ordered GeSe0.25S0.75 (space group P-1), O_Se defect, an ordered alloy / r2SCAN+rVV10 / net atomic charge of O from Bader analysis, defect charge state 0 -1.27 e / net atomic charge of O from Bader analysis, defect charge state -2 -1.29 e